PBEsol predicts that N interstitial migration in indium gallium zinc oxide (InGaZnO4) (space group P2/m) (with its cations ordered, path: the lowest for long-range travel along one line, charge -1) (remark: a rival form or path lies close; not checked against measurements) has a lowest principal component of the activation elastic dipole tensor, transition state minus the orientation average of the ground state (positive if the crystal expands) of -5.8 eV, an intermediate principal value of the saddle-point elastic dipole tensor relative to the orientation-averaged ground state (positive = expansive) of -3.6 eV and a largest principal value of the saddle-point elastic dipole tensor relative to the orientationally averaged ground-state dipole tensor (positive for lattice expansion) of 6.1 eV.
HSE06 predicts that Na migration by the interstitial mechanism in 4H-SiC (space group P63mc) (path: the lowest for long-range travel within one plane, charge +1) (remark: not checked against measurements) has a lowest principal component of the activation elastic dipole tensor, transition state minus the orientation average of the ground state (positive if the crystal expands) of -5.1 eV, an intermediate principal value of the saddle-point elastic dipole tensor relative to the orientation-averaged ground state (positive = expansive) of -2.3 eV and a largest principal value of the saddle-point elastic dipole tensor relative to the orientationally averaged ground-state dipole tensor (positive for lattice expansion) of 21.7 eV.
r2SCAN gives F interstitial migration in zincblende SiGe (an ordered alloy, path: the lowest for long-range travel, charge -1) (remark: not checked against measurements) a lowest principal component of the activation elastic dipole tensor, transition state minus the orientation average of the ground state (positive if the crystal expands) of -6.5 eV, an intermediate principal value of the saddle-point elastic dipole tensor relative to the orientation-averaged ground state (positive = expansive) of -0.8 eV and a largest principal value of the saddle-point elastic dipole tensor relative to the orientationally averaged ground-state dipole tensor (positive for lattice expansion) of 9.1 eV.
HSE06 gives Zr migration by the interstitial mechanism in monoclinic HfO2 (space group P21/c) (path: the lowest for long-range travel along one line, charge +4) (remark: a rival form or path lies close; not checked against measurements) a lowest principal component of the activation elastic dipole tensor, transition state minus the orientation average of the ground state (positive if the crystal expands) of -5.5 eV, an intermediate principal value of the saddle-point elastic dipole tensor relative to the orientation-averaged ground state (positive = expansive) of 7.2 eV and a largest principal value of the saddle-point elastic dipole tensor relative to the orientationally averaged ground-state dipole tensor (positive for lattice expansion) of 14.0 eV.
RPBE gives In migration by the vacancy mechanism in theta-TaN (space group P-6m2) (path: the lowest for long-range travel within one plane, on Ta's site, paired with a vacancy of Ta) (remark: a rival form or path lies close; not checked against measurements) a lowest principal component of the activation elastic dipole tensor, transition state minus the orientation average of the ground state (positive if the crystal expands) of -3.2 eV, an intermediate principal value of the saddle-point elastic dipole tensor relative to the orientation-averaged ground state (positive = expansive) of 2.5 eV and a largest principal value of the saddle-point elastic dipole tensor relative to the orientationally averaged ground-state dipole tensor (positive for lattice expansion) of 12.5 eV.
r2SCAN gives Ti migration by the vacancy mechanism in cubic Y2O3 (space group Ia-3) (path: the lowest for long-range travel, on Y's site, paired with a vacancy of Y, charge -2) (remark: a rival form or path lies close; not checked against measurements) a lowest principal component of the activation elastic dipole tensor, transition state minus the orientation average of the ground state (positive if the crystal expands) of -5.6 eV, an intermediate principal value of the saddle-point elastic dipole tensor relative to the orientation-averaged ground state (positive = expansive) of 3.6 eV and a largest principal value of the saddle-point elastic dipole tensor relative to the orientationally averaged ground-state dipole tensor (positive for lattice expansion) of 16.0 eV.
HSE06 predicts that Ga interstitial migration in B1 magnesium monoxide (path: the lowest for long-range travel, charge +1) (remark: a rival form or path lies close; not checked against measurements) has a lowest principal component of the activation elastic dipole tensor, transition state minus the orientation average of the ground state (positive if the crystal expands) of -7.5 eV, an intermediate principal value of the saddle-point elastic dipole tensor relative to the orientation-averaged ground state (positive = expansive) of 3.3 eV and a largest principal value of the saddle-point elastic dipole tensor relative to the orientationally averaged ground-state dipole tensor (positive for lattice expansion) of 13.7 eV.
RPBE gives H migration by the interstitial mechanism in MnP-type NiSi (space group Pnma) (path: the lowest for long-range travel along one line) (remark: not checked against measurements) a lowest principal component of the activation elastic dipole tensor, transition state minus the orientation average of the ground state (positive if the crystal expands) of -1.2 eV, an intermediate principal value of the saddle-point elastic dipole tensor relative to the orientation-averaged ground state (positive = expansive) of 1.0 eV and a largest principal value of the saddle-point elastic dipole tensor relative to the orientationally averaged ground-state dipole tensor (positive for lattice expansion) of 5.0 eV.
HSE06 gives Co interstitial migration in hexagonal lanthanum sesquioxide (space group P-3m1) (path: the lowest for long-range travel within one plane, charge 0) (remark: a rival form or path lies close; the supercell may bias an open shell's anisotropy; not checked against measurements) a lowest principal component of the activation elastic dipole tensor, transition state minus the orientation average of the ground state (positive if the crystal expands) of -10.6 eV, an intermediate principal value of the saddle-point elastic dipole tensor relative to the orientation-averaged ground state (positive = expansive) of -7.7 eV and a largest principal value of the saddle-point elastic dipole tensor relative to the orientationally averaged ground-state dipole tensor (positive for lattice expansion) of 1.6 eV.
HSE06 predicts that Ni interstitial migration in wurtzite aluminium nitride (space group P6_3mc) (path: the lowest for long-range travel within one plane, charge +2) (remark: the supercell may bias an open shell's anisotropy; not checked against measurements) has a lowest principal component of the activation elastic dipole tensor, transition state minus the orientation average of the ground state (positive if the crystal expands) of 0.0 eV, an intermediate principal value of the saddle-point elastic dipole tensor relative to the orientation-averaged ground state (positive = expansive) of 1.1 eV and a largest principal value of the saddle-point elastic dipole tensor relative to the orientationally averaged ground-state dipole tensor (positive for lattice expansion) of 18.4 eV.
r2SCAN predicts that Ti interstitial migration in monoclinic zirconium(IV) oxide (path: the lowest for long-range travel along one line, charge +2) (remark: a change of spin could lower the barrier; not checked against measurements) has a lowest principal component of the activation elastic dipole tensor, transition state minus the orientation average of the ground state (positive if the crystal expands) of -0.7 eV, an intermediate principal value of the saddle-point elastic dipole tensor relative to the orientation-averaged ground state (positive = expansive) of 14.5 eV and a largest principal value of the saddle-point elastic dipole tensor relative to the orientationally averaged ground-state dipole tensor (positive for lattice expansion) of 26.3 eV.
r2SCAN predicts that Al interstitial migration in cubic diindium trioxide (path: the lowest for long-range travel, charge +3) (remark: not checked against measurements) has a lowest principal component of the activation elastic dipole tensor, transition state minus the orientation average of the ground state (positive if the crystal expands) of -12.2 eV, an intermediate principal value of the saddle-point elastic dipole tensor relative to the orientation-averaged ground state (positive = expansive) of 0.1 eV and a largest principal value of the saddle-point elastic dipole tensor relative to the orientationally averaged ground-state dipole tensor (positive for lattice expansion) of 1.2 eV.
RPBE gives diffusion of the Ge_Mo-Va_Mo complex in bcc molybdenum (path: the lowest for long-range travel) (remark: the same calculation in PBEsol missed its lab check) a lowest principal component of the activation elastic dipole tensor, transition state minus the orientation average of the ground state (positive if the crystal expands) of -3.8 eV, an intermediate principal value of the saddle-point elastic dipole tensor relative to the orientation-averaged ground state (positive = expansive) of 1.2 eV and a largest principal value of the saddle-point elastic dipole tensor relative to the orientationally averaged ground-state dipole tensor (positive for lattice expansion) of 2.9 eV.
PBEsol predicts that Be interstitial migration in beta-gallium sesquioxide (space group C2/m) (path: the lowest for long-range travel along one line, charge +2) (remark: not checked against measurements) has a lowest principal component of the activation elastic dipole tensor, transition state minus the orientation average of the ground state (positive if the crystal expands) of -1.4 eV, an intermediate principal value of the saddle-point elastic dipole tensor relative to the orientation-averaged ground state (positive = expansive) of 1.5 eV and a largest principal value of the saddle-point elastic dipole tensor relative to the orientationally averaged ground-state dipole tensor (positive for lattice expansion) of 5.7 eV.
HSE06 predicts that diffusion of the Cl_O-Va_O complex in sapphire (aluminum(III) oxide) (path: the lowest for long-range travel within one plane, charge +1) (remark: a rival form or path lies close; not checked against measurements) has a lowest principal component of the activation elastic dipole tensor, transition state minus the orientation average of the ground state (positive if the crystal expands) of -1.3 eV, an intermediate principal value of the saddle-point elastic dipole tensor relative to the orientation-averaged ground state (positive = expansive) of 11.5 eV and a largest principal value of the saddle-point elastic dipole tensor relative to the orientationally averaged ground-state dipole tensor (positive for lattice expansion) of 13.8 eV.
HSE06 gives Cl interstitial migration in α-gallium mononitride (path: the lowest for long-range travel within one plane, charge -1) (remark: a rival form or path lies close; not checked against measurements) a lowest principal component of the activation elastic dipole tensor, transition state minus the orientation average of the ground state (positive if the crystal expands) of 1.8 eV, an intermediate principal value of the saddle-point elastic dipole tensor relative to the orientation-averaged ground state (positive = expansive) of 6.6 eV and a largest principal value of the saddle-point elastic dipole tensor relative to the orientationally averaged ground-state dipole tensor (positive for lattice expansion) of 9.8 eV.
HSE06 gives Na migration by the interstitial mechanism in diamond-cubic Ge (space group Fd-3m) (path: the lowest for long-range travel, charge +1) (remark: the same calculation in r2SCAN missed its lab check) a lowest principal component of the activation elastic dipole tensor, transition state minus the orientation average of the ground state (positive if the crystal expands) of -3.8 eV, an intermediate principal value of the saddle-point elastic dipole tensor relative to the orientation-averaged ground state (positive = expansive) of 4.9 eV and a largest principal value of the saddle-point elastic dipole tensor relative to the orientationally averaged ground-state dipole tensor (positive for lattice expansion) of 4.9 eV.
r2SCAN predicts that As migration by the interstitial mechanism in alpha-quartz GeO2 (space group P3121) (path: the lowest for long-range travel along one line, charge +3) (remark: a rival form or path lies close; not checked against measurements) has a lowest principal component of the activation elastic dipole tensor, transition state minus the orientation average of the ground state (positive if the crystal expands) of -7.0 eV, an intermediate principal value of the saddle-point elastic dipole tensor relative to the orientation-averaged ground state (positive = expansive) of 0.0 eV and a largest principal value of the saddle-point elastic dipole tensor relative to the orientationally averaged ground-state dipole tensor (positive for lattice expansion) of 2.7 eV.
r2SCAN predicts that diffusion of the Ag_Ti-Va_Ti complex in rocksalt titanium(III) nitride (path: the lowest for long-range travel) (remark: a rival form or path lies close; not checked against measurements) has a lowest principal component of the activation elastic dipole tensor, transition state minus the orientation average of the ground state (positive if the crystal expands) of 1.3 eV, an intermediate principal value of the saddle-point elastic dipole tensor relative to the orientation-averaged ground state (positive = expansive) of 8.9 eV and a largest principal value of the saddle-point elastic dipole tensor relative to the orientationally averaged ground-state dipole tensor (positive for lattice expansion) of 20.9 eV.
r2SCAN predicts that diffusion of the Pd_Ir-Va_Ir complex in face-centered cubic iridium (path: the lowest for long-range travel) (remark: the same calculation in PBEsol missed its lab check) has a lowest principal component of the activation elastic dipole tensor, transition state minus the orientation average of the ground state (positive if the crystal expands) of -1.4 eV, an intermediate principal value of the saddle-point elastic dipole tensor relative to the orientation-averaged ground state (positive = expansive) of 6.3 eV and a largest principal value of the saddle-point elastic dipole tensor relative to the orientationally averaged ground-state dipole tensor (positive for lattice expansion) of 20.4 eV.
PBEsol gives diffusion of the Cu_Zn-Va_Zn complex in wurtzite zinc monoxide (space group P6_3mc) (path: the lowest for long-range travel within one plane, charge -2) (remark: a rival form or path lies close; the supercell may bias an open shell's anisotropy; not checked against measurements) a lowest principal component of the activation elastic dipole tensor, transition state minus the orientation average of the ground state (positive if the crystal expands) of -10.8 eV, an intermediate principal value of the saddle-point elastic dipole tensor relative to the orientation-averaged ground state (positive = expansive) of -4.6 eV and a largest principal value of the saddle-point elastic dipole tensor relative to the orientationally averaged ground-state dipole tensor (positive for lattice expansion) of -0.8 eV.
HSE06 gives Na interstitial migration in tetragonal rutile tin(IV) oxide (path: the lowest for long-range travel along one line, charge +1) (remark: not checked against measurements) a lowest principal component of the activation elastic dipole tensor, transition state minus the orientation average of the ground state (positive if the crystal expands) of 0.4 eV, an intermediate principal value of the saddle-point elastic dipole tensor relative to the orientation-averaged ground state (positive = expansive) of 1.5 eV and a largest principal value of the saddle-point elastic dipole tensor relative to the orientationally averaged ground-state dipole tensor (positive for lattice expansion) of 1.5 eV.
RPBE predicts that diffusion of the Mn_Ru-Va_Ru complex in hcp elemental ruthenium (path: the lowest for long-range travel) (remark: a rival form or path lies close; the same calculation in PBEsol missed its lab check) has a lowest principal component of the activation elastic dipole tensor, transition state minus the orientation average of the ground state (positive if the crystal expands) of -1.7 eV, an intermediate principal value of the saddle-point elastic dipole tensor relative to the orientation-averaged ground state (positive = expansive) of 0.0 eV and a largest principal value of the saddle-point elastic dipole tensor relative to the orientationally averaged ground-state dipole tensor (positive for lattice expansion) of 9.1 eV.
PBEsol gives Co migration by the interstitial mechanism in diamond cubic Si (space group Fd-3m) (path: the lowest for long-range travel, charge +1) (remark: the same calculation in r2SCAN missed its lab check) a lowest principal component of the activation elastic dipole tensor, transition state minus the orientation average of the ground state (positive if the crystal expands) of -1.5 eV, an intermediate principal value of the saddle-point elastic dipole tensor relative to the orientation-averaged ground state (positive = expansive) of -1.5 eV and a largest principal value of the saddle-point elastic dipole tensor relative to the orientationally averaged ground-state dipole tensor (positive for lattice expansion) of 5.7 eV.